When the reaction MoH2Cp2* → MoH2(cyclo[CCHCHCHCH])(Cp)* + H* on Mo(110) precovered with 1.7 (Cp) per nm² (1.75 nm² cell) is calculated with RPBE//rev-vdW-DF2 (remark: an adsorbate's ring lies on the surface, and has nearly left its metal), the ETS − EIS, with the adsorbed reactant as initial state is 0.99 eV. We ran optB88-vdW//rev-vdW-DF2 on CH3 loss from Si(CH3)2(OC(CH3)(CHC(CH3)(O)))* to give Si(CH3)(OC(CH3)(CHC(CH3)(O)))* and CH3* on Cu(111) (remark: the same calculation in rev-vdW-DF2 missed its lab check) and found that its ETS − EIS, with the adsorbed reactant as initial state is 1.24 eV. We ran RPBE//rev-vdW-DF2 on the splitting of Mo(PF3)2* into Mo(PF3)* and PF3* on the Mo5Si3(110) surface with silicon as the outermost layer (remark: an earlier saddle may be higher) and found that its ETS − EIS, with the adsorbed reactant as initial state is 1.84 eV. We ran rev-vdW-DF2 on the elementary step RuOF4* → RuF4* + O* on F-covered Ru(0001) with 11.8 preadsorbed F atoms per nm² (cell cross-section 1.02 nm^2) (remark: this method missed its lab check on clean surfaces' barriers) and found that its ETS − EIS, with the adsorbed reactant as initial state is 1.18 eV and its TS energy vs. gas-phase reactant is 0.94 eV.